Calculated properties

Ra2VCl6 in P21/c, No. 14 by r2SCAN+U+rVV10 shifted to the HSE06 gap => n∞ 1.85, electronic contribution to the dielectric constant 3.42, refractive index n (λ = 589 nm) 1.88, optical birefringence (λ → ∞) 0.003, birefringence Δn at 589 nm 0.003, Abbe number 42
KY3Ag2Se6 in C2/m, No. 12 by r2SCAN+rVV10 shifted to the HSE06 gap => n∞ 2.55, electronic contribution to the dielectric constant 6.49, refractive index n (λ = 589 nm) 2.75, optical birefringence (λ → ∞) 0.106, birefringence Δn at 589 nm 0.146, absorption threshold for vertical transitions at α = 1 μm⁻¹ 3.00 eV
Rb3VTeSe3 in R3m by r2SCAN+rVV10 shifted to the HSE06 gap => n∞ 2.30, electronic contribution to the dielectric constant 5.31, refractive index n (λ = 589 nm) 2.98, optical birefringence (λ → ∞) 0.021, birefringence Δn at 589 nm 0.041, absorption threshold for vertical transitions at α = 1 μm⁻¹ 2.09 eV
BaCu2S2 in I4/mmm, No. 139 by r2SCAN shifted to the HSE06 gap => n∞ 2.75, electronic contribution to the dielectric constant 7.56, refractive index n (λ = 589 nm) 2.87, optical birefringence (λ → ∞) 0.024, birefringence Δn at 589 nm 0.365, absorption threshold for vertical transitions at α = 1 μm⁻¹ 1.45 eV
BaSn2IF5 in Pmma, No. 51 by r2SCAN shifted to the HSE06 gap => n∞ 2.02, electronic contribution to the dielectric constant 4.06, refractive index n (λ = 589 nm) 2.11, optical birefringence (λ → ∞) 0.165, birefringence Δn at 589 nm 0.227, Abbe number 14
PuH2Cl in R-3m, No. 166 by r2SCAN+rVV10 shifted to the HSE06 gap => n∞ 2.10, electronic contribution to the dielectric constant 4.43, refractive index n (λ = 589 nm) 2.17, optical birefringence (λ → ∞) 0.143, birefringence Δn at 589 nm 0.182, Abbe number 19
Tl3Bi2PuTe6 in C2/m, No. 12 by r2SCAN+rVV10 shifted to the HSE06 gap => n∞ 3.81, electronic contribution to the dielectric constant 14.5, refractive index n (λ = 589 nm) 5.29, optical birefringence (λ → ∞) 0.057, birefringence Δn at 589 nm 0.326, absorption threshold for vertical transitions at α = 1 μm⁻¹ 1.56 eV
RbCaNpCl6 in P-31c, No. 163 by r2SCAN+rVV10 shifted to the HSE06 gap => n∞ 1.61, electronic contribution to the dielectric constant 2.60, refractive index n (λ = 589 nm) 1.63, optical birefringence (λ → ∞) 0.035, birefringence Δn at 589 nm 0.040, Abbe number 45
Sr(BF4)Br in Pmn21, No. 31 by r2SCAN shifted to the HSE06 gap => n∞ 1.60, electronic contribution to the dielectric constant 2.56, refractive index n (λ = 589 nm) 1.62, optical birefringence (λ → ∞) 0.026, birefringence Δn at 589 nm 0.029, Abbe number 52
C17H18N4S in P-1, No. 2 by r2SCAN+rVV10 shifted to the HSE06 gap => n∞ 1.90, electronic contribution to the dielectric constant 3.62, refractive index n (λ = 589 nm) 2.02, optical birefringence (λ → ∞) 0.524, birefringence Δn at 589 nm 0.674, Abbe number 8.6
Ra3USe7 in Imm2, No. 44 by r2SCAN+rVV10 shifted to the HSE06 gap => n∞ 2.41, electronic contribution to the dielectric constant 5.81, refractive index n (λ = 589 nm) 2.73, optical birefringence (λ → ∞) 0.120, birefringence Δn at 589 nm 0.416, absorption threshold for vertical transitions at α = 1 μm⁻¹ 1.97 eV
MnGe2F6 in P21/c, No. 14 by r2SCAN+U shifted to the HSE06 gap => n∞ 1.60, electronic contribution to the dielectric constant 2.54, refractive index n (λ = 589 nm) 1.62, optical birefringence (λ → ∞) 0.102, birefringence Δn at 589 nm 0.120, Abbe number 31
LiYb(CN2)2 in Pbcn, No. 60 by r2SCAN shifted to the HSE06 gap => n∞ 1.98, electronic contribution to the dielectric constant 3.91, refractive index n (λ = 589 nm) 2.07, optical birefringence (λ → ∞) 0.628, birefringence Δn at 589 nm 0.698, Abbe number 11
C10H16O5 in P21, No. 4 by r2SCAN+rVV10 shifted to the HSE06 gap => n∞ 1.62, electronic contribution to the dielectric constant 2.64, refractive index n (λ = 589 nm) 1.64, optical birefringence (λ → ∞) 0.054, birefringence Δn at 589 nm 0.059, Abbe number 53
Cs2Na2CeSe4 in C2/m by r2SCAN+rVV10 shifted to the HSE06 gap => n∞ 2.23, electronic contribution to the dielectric constant 4.97, refractive index n (λ = 589 nm) 2.76, optical birefringence (λ → ∞) 0.166, birefringence Δn at 589 nm 0.681, absorption threshold for vertical transitions at α = 1 μm⁻¹ 2.08 eV
Ca3GeO4Cl2 in Pnma, No. 62 by r2SCAN shifted to the HSE06 gap => n∞ 1.74, electronic contribution to the dielectric constant 3.02, refractive index n (λ = 589 nm) 1.76, optical birefringence (λ → ∞) 0.010, birefringence Δn at 589 nm 0.011, Abbe number 48
RbCrP2O7 in P21/c, No. 14 by r2SCAN+U shifted to the HSE06 gap => n∞ 1.65, electronic contribution to the dielectric constant 2.73, refractive index n (λ = 589 nm) 1.67, optical birefringence (λ → ∞) 0.024, birefringence Δn at 589 nm 0.026, Abbe number 55
NiMoO4 in Cmcm by r2SCAN+U shifted to the HSE06 gap => n∞ 2.09, electronic contribution to the dielectric constant 4.39, refractive index n (λ = 589 nm) 2.15, optical birefringence (λ → ∞) 0.052, birefringence Δn at 589 nm 0.054, Abbe number 26
SrGdAgSe2S in Cmcm by r2SCAN+rVV10 shifted to the HSE06 gap => n∞ 2.57, electronic contribution to the dielectric constant 6.60, refractive index n (λ = 589 nm) 2.77, optical birefringence (λ → ∞) 0.047, birefringence Δn at 589 nm 0.067, absorption threshold for vertical transitions at α = 1 μm⁻¹ 2.70 eV
NaLa(CO3)2 in Pmc21, No. 26 by r2SCAN shifted to the HSE06 gap => n∞ 1.67, electronic contribution to the dielectric constant 2.78, refractive index n (λ = 589 nm) 1.68, optical birefringence (λ → ∞) 0.129, birefringence Δn at 589 nm 0.134, Abbe number 65
BaCa2AgF8 in P-1 by r2SCAN shifted to the HSE06 gap => n∞ 1.56, electronic contribution to the dielectric constant 2.42, refractive index n (λ = 589 nm) 1.58, optical birefringence (λ → ∞) 0.118, birefringence Δn at 589 nm 0.143, Abbe number 30
CsCaPmCl6 in P-31c, No. 163 by r2SCAN+rVV10 shifted to the HSE06 gap => n∞ 1.61, electronic contribution to the dielectric constant 2.60, refractive index n (λ = 589 nm) 1.63, optical birefringence (λ → ∞) 0.006, birefringence Δn at 589 nm 0.006, Abbe number 43
Lu2O2S in P-3m1, No. 164 by r2SCAN shifted to the HSE06 gap => n∞ 2.21, electronic contribution to the dielectric constant 4.87, refractive index n (λ = 589 nm) 2.26, optical birefringence (λ → ∞) 0.002, birefringence Δn at 589 nm 0.004, Abbe number 32
AgTi(SO4)2 in C2/m by r2SCAN+U shifted to the HSE06 gap => n∞ 1.72, electronic contribution to the dielectric constant 2.97, refractive index n (λ = 589 nm) 1.75, optical birefringence (λ → ∞) 0.014, birefringence Δn at 589 nm 0.014, Abbe number 39
CaCo3Si4O12 in P1, No. 1 by r2SCAN+U shifted to the HSE06 gap => n∞ 1.74, electronic contribution to the dielectric constant 3.02, refractive index n (λ = 589 nm) 1.76, optical birefringence (λ → ∞) 0.037, birefringence Δn at 589 nm 0.039, Abbe number 55
Mg2In2Se4S in P-3m1, No. 164 by r2SCAN+rVV10 shifted to the HSE06 gap => n∞ 2.49, electronic contribution to the dielectric constant 6.18, refractive index n (λ = 589 nm) 2.70, optical birefringence (λ → ∞) 0.210, birefringence Δn at 589 nm 0.374, absorption threshold for vertical transitions at α = 1 μm⁻¹ 2.12 eV
RbV(SO4)2 in P-3, No. 147 by r2SCAN+U shifted to the HSE06 gap => n∞ 1.64, electronic contribution to the dielectric constant 2.70, refractive index n (λ = 589 nm) 1.66, optical birefringence (λ → ∞) 0.004, birefringence Δn at 589 nm 0.007, Abbe number 40
Rb3PuCl6 in P21/c, No. 14 by r2SCAN+rVV10 shifted to the HSE06 gap => n∞ 1.57, electronic contribution to the dielectric constant 2.46, refractive index n (λ = 589 nm) 1.58, optical birefringence (λ → ∞) 0.004, birefringence Δn at 589 nm 0.004, Abbe number 58
Ca2SnS4 in Pbam by r2SCAN shifted to the HSE06 gap => n∞ 2.44, electronic contribution to the dielectric constant 5.93, refractive index n (λ = 589 nm) 2.67, optical birefringence (λ → ∞) 0.064, birefringence Δn at 589 nm 0.183, absorption threshold for vertical transitions at α = 1 μm⁻¹ 2.22 eV
Cu2NiF8 in P21/c, No. 14 by r2SCAN+U shifted to the HSE06 gap => n∞ 1.93, electronic contribution to the dielectric constant 3.71, refractive index n (λ = 589 nm) 2.20, optical birefringence (λ → ∞) 0.533, birefringence Δn at 589 nm 0.755, absorption threshold for vertical transitions at α = 1 μm⁻¹ 2.30 eV
KHgPS4 in P21/m, No. 11 by r2SCAN+rVV10 shifted to the HSE06 gap => n∞ 2.27, electronic contribution to the dielectric constant 5.13, refractive index n (λ = 589 nm) 2.40, optical birefringence (λ → ∞) 0.206, birefringence Δn at 589 nm 0.247, absorption threshold for vertical transitions at α = 1 μm⁻¹ 2.52 eV
KVCl2F2 in Cmmm by r2SCAN+U shifted to the HSE06 gap => n∞ 1.66, electronic contribution to the dielectric constant 2.75, refractive index n (λ = 589 nm) 1.69, optical birefringence (λ → ∞) 0.153, birefringence Δn at 589 nm 0.171, Abbe number 22